First-principles data

formula, space group, method, conduction-band effective mass [m_0]
MgNiF6, R-3, r²SCAN+U, 11.00
BaAu2F12, P-4m2, r²SCAN+rVV10, 1.60
BrLaPd, No. 164, r²SCAN+rVV10, 5.90
CsPtS2, Cmcm, r²SCAN+rVV10, 2.00
C12H18O5, No. 7, r²SCAN+rVV10, 8.20
Cd4P3Rb, No. 166, r²SCAN+rVV10, 0.09
Ge2O8ScTa, No. 119, r²SCAN, 1.80
AuBaLaSTe2, No. 63, r²SCAN+rVV10, 0.50